First-principles data

With DFT (r2SCAN), we obtain for Ga3AsSb2 [P3m1, No. 156] (pressurized to 2 GPa) a V/N of 26.0 Å³/atom.
With rVV10, we obtain for Cu2TeBr6 [R-3, No. 148] (+2.4% uniaxial deformation along [1-100]) a V/N of 28.8 Å³/atom.